| Formula | Method | Remark | ΔH‡(298 K) relative to separated reactants on the singlet surface [kJ/mol] |
|---|---|---|---|
| the gas-phase protolysis SiBr2(OCH3)2 + CH3OH → SiBr(OCH3)3 + HBr | PBE0-D3(BJ)//ωB97X-D3(BJ) | the same calculation in ωB97M-V missed its lab check on activation energies | 42.5 |